| Formula | Symmetry | Case | Theory | Remark | Result |
|---|---|---|---|---|---|
| free pair of neutral zinc and niobium atoms | - | for the lowest-energy unrestricted determinant found | scalar-relativistic r²SCAN | - | expectation value of the total spin-squared operator S² at r = 0.7 Å 3.77; expectation value of the total spin-squared operator S² at r = 0.8 Å 3.77; expectation value of the total spin-squared operator S² at r = 0.9 Å 3.77; expectation value of the total spin-squared operator S² at r = 1 Å 3.78; expectation value of the total spin-squared operator S² at r = 1.1 Å 3.78; expectation value of the total spin-squared operator S² at r = 1.2 Å 3.79 |
| gaseous ZnMe(NEtMe)⁻ | - | doublet, anion of: (ethylmethylamido)(methyl)zinc | ωB97X-D3(BJ) | the ion is at best metastable | ZPE 3.887 eV |
| CH₃CCH₂(ads) → CH₃CCH(ads) + H(ads) on Al-terminated θ-phase CuAl₂(001) | - | - | rev-vdW-DF2 | - | C-H bond length in the transition state (breaking bond) 1.76 Å; absolute value of the transition-state imaginary frequency, frozen slab 669 cm⁻¹; net adsorbate charge at the transition state from Bader analysis -2.24 e; zero-point vibrational energy correction to the forward reaction barrier -0.16 eV |
| B₂(OH)₄ → B(OH)₂ + B(OH)₂ (gas phase) | - | parent molecule: tetrahydroxydiboron | PBE0-D3(BJ)//ωB97X-D3(BJ) | not checked against measurements | energy required to break the bond at T = 0 K 4.21 eV |
| niobium trialuminide (NbAl₃) | I4/mmm | one H atom captured by the Al monovacancy, minimum-energy Al position, H coordination: 2 Nb + 2 Al | DFT (r2SCAN) | - | Bader charge on H -0.51 e; hydrogen atomic volume V from Bader partitioning 6.6 Å³ |
| vacancy-compensated Fe-doped Pca2₁ ZrO₂, Fe on 18.8% of cation sites and vacancies on 4.69% of O sites | - | zero pressure, one Zr₂₆Fe₆O₆₁ SQS | DFT (r2SCAN) | not checked against measurements | unit-cell parameter a 5.268 Å; b-axis lattice constant 5.038 Å; cell length c 5.084 Å |
| vacancy-compensated Mg-doped Pca2₁ Hf₀.₅Zr₀.₅O₂, Mg on 3.12% of cation sites and vacancies on 1.56% of O sites | - | uniform switching with polar-spacer interchange, (111) film, ε_biax = -2%, one quasirandom Zr₁₆Hf₁₅MgO₆₃ cell | HSE06 on r²SCAN+rVV10 geometries | - | calculated electronic band gap (at the transition state) 5.43 eV |
| IGZO (InGaZnO₄) | P2/m | V_O-Li_Zn, Ga and Zn ordered in rows, charge 0, spin 1/2, on the O site with 3 In and 1 Zn at a mean 2.12 Å, about Cs symmetry, nucleus: In with 5 O at 2.13 to 2.19 Å, with the most spin | DD-PBE0 on HSE06 geometries | this charge is never the stable one; the isotropic part lacks core polarization | ¹¹⁵In isotropic hyperfine constant 1322 MHz; anisotropic ¹¹⁵In hyperfine interaction constant b (A∥ = a + 2b) 36.2 MHz |
| NbN | P-6m2 | Si migration by the vacancy mechanism, on N's site, paired with a vacancy of N, rich limits set by the pure elements or spontaneous vacancies, ignoring other compounds | RPBE on r²SCAN geometries | the same calculation in r2SCAN missed its lab check; diffusion in real samples may be far faster | activation energy of diffusion with equilibrium vacancies, Nb-rich 4.76 eV; activation energy of diffusion with equilibrium vacancies, N-rich 6.67 eV |
| α-quartz silicon dioxide | P3₂21 | Cuᵢ-N_O, charge -1, spin 1/2, about C1 symmetry, nucleus: O with 2 Si at 1.60 to 1.71 Å, 2.74 Å from the atom with the most spin | r²SCAN on HSE06 geometries | this charge is never the stable one | ¹⁷O quadrupole coupling constant -4.37 MHz; local spin population from Voronoi analysis 0.135 electrons |
| tetragonal TaNi₃ | - | geometry optimized at the r²SCAN level | hybrid DFT (HSE06) | - | (ρ₀λ)_a, constant mean free path 11.8 ×10⁻¹⁶ Ω m²; (ρ₀λ)_c, constant mean free path 18.4 ×10⁻¹⁶ Ω m²; resistivity times electron mean free path (same λ for all states, from the directional mean of the conductivity) 13.4 ×10⁻¹⁶ Ω m² |
| gas-phase dissociative ionization e⁻ + Sn(hmds) → Sn⁺ + hmds + 2 e⁻ | - | hmds: bis(trimethylsilyl)amido | B2GP-PLYP-D3(BJ)//ωB97X-D3(BJ) | not checked against measurements | reaction threshold energy from thermochemistry at 0 K 10.50 eV |
| bare β-Si3N4(0001) | - | reaction MeOH → OMe* + H* (dissociative adsorption), calculated in a cell of 1.50 square nanometers | RPBE//r²SCAN+rVV10 | not checked against measurements | energy of adsorption of the unreacted species (exothermic taken as negative) -0.83 eV; E(product) − E(separated reactants) -2.53 eV; reaction energy (from the separated reactants to the product, at the best site found) -3.03 eV |
| Al(N(CH₃)₃) on the Al/Ir-terminated IrAl(110) surface | - | - | rev-vdW-DF2 | - | shortest Al–Ir bond length between adsorbate and surface 2.37 Å; shortest aluminum-aluminum bond from adsorbate to surface 2.83 Å; internal Al-N bond length of the adsorbate 2.03 Å; internal C-N bond length of the adsorbate 1.49 Å |
| the reactant complex of the gas-phase abstraction SiH(CH3)3 + O → Si(CH3)3 + OH | - | triplet | PBE0-D3(BJ)//ωB97X-D3(BJ) | not checked against measurements | ΔH(298 K) relative to separated reactants -9.7 kJ mol⁻¹ |
| gas-phase reaction Bi(iPr)3 → BiH(iPr)2 + propene | - | - | PBE0-D3(BJ) | not checked against measurements | reaction enthalpy at 298 K 100.4 kJ mol⁻¹; entropy of reaction at 298 K and 1 bar 182 J/(mol K) |
| dissociation of adsorbed RhI into adsorbed Rh and I on Rh(111) | - | - | rev-vdW-DF2 | this method missed its lab check | activation energy from the adsorbed reactant 0.17 eV |
| free pair of neutral helium and magnesium atoms | - | lowest-energy electronic solution found, vs. two non-interacting atoms | scalar-relativistic MP2 | not checked against measurements | interaction energy at a separation of 2 Å 0.737 eV; interaction energy at a separation of 2.2 Å 0.499 eV; interaction energy at a separation of 2.4 Å 0.331 eV; interaction energy at a separation of 2.6 Å 0.215 eV; interaction energy at a separation of 2.8 Å 0.136 eV; interaction energy at a separation of 3 Å 0.084 eV |
| Mo(110), with half a layer of O in threefold hollows (2×1) | - | reaction SiMe3(NMe2) → C5H14NSi* + H* (by C-H scission, on the surface's metal atoms; SiMe3(NMe2) = (dimethylamino)trimethylsilane), 1.12 nm² cell, gas at 10 Pa | transition-state theory on optB88-vdW//r²SCAN+rVV10 | r2SCAN+rVV10 missed its lab check on sticking probabilities; assumes that the H is carried off | log10(r_net / s⁻¹) per site at 150 °C, competing reactions neglected 4.4; log10(r_net / s⁻¹) per site at 250 °C, competing reactions neglected 4.2; log10(r_net / s⁻¹) per site at 350 °C, competing reactions neglected 3.8; log10(r_net / s⁻¹) per site at 450 °C, competing reactions neglected 3.4 |
| SiClCH₂CHCH₂_ad → SiCH₂CHCH₂_ad + Cl_ad on RhSi(011) (MnP-type, Si-terminated, axes b < a < c) | - | - | harmonic transition-state theory on RPBE//rev-vdW-DF2 | - | lg(k_fwd/s⁻¹) at 200 °C 12.4; lg(k_fwd/s⁻¹) at 300 °C 12.6; lg(k_fwd/s⁻¹) at 400 °C 12.8; 300 °C reverse rate constant per site at unit coverages, log10(k/s⁻¹) 6.9 |
| C | Fd-3m | H on C's site, charge +1, H relaxed off the site, no free-carrier scattering, 1e20 defects/cm³ | HSE06 (partly with r²SCAN force constants) + T-matrix and Boltzmann transport | the same calculation in r2SCAN missed its lab check on dopants that give free carriers; from a small supercell, whose images affect the defect strongly | 200 K lattice thermal conductivity 1450 W/m-K; 400 K lattice thermal conductivity 559 W/m-K; 600 K lattice thermal conductivity 451 W/m-K |
| one palladium atom on free-standing graphene with a six-atom hole (one ring) whose 6 rim atoms each carry one hydrogen atom | - | as adsorbed | r²SCAN+rVV10 | this method missed its lab check | d_⊥ from the sheet mid-plane 2.06 Å |
| a-Al₂O₃ slab with 7.2 surface OH per nm² | - | GeH4 adsorbed, cell footprint 1.11 nm² | r²SCAN+rVV10 | not checked against measurements; includes a surface proton's move; one patch of a glass that a learned potential made; the slab has a lower form | adsorption energy for molecular (undissociated) adsorption, negative if favorable -0.43 eV |
| wet-etch step in which aqueous OH⁻ breaks the Si-Ge bond of Si(OSiH₃)₃-GeH₃ (cluster model for SiGe with native oxide on top) | - | associative pathway, 3 additional explicit waters, etchant concentration 1 mol/L | ωB97M-V/C-PCM//B3LYP-D4 | this method missed its lab check; ωB97M-V's barriers for Ge and SiGe are far above those from measured etch rates | Gibbs free energy barrier at 25 °C (largest rise from the reactants or any preceding minimum) 44.2 kJ mol⁻¹; lg(k/s⁻¹) per bond from Eyring theory at 25 °C and c(etchant) = 1 mol/L 5.1 |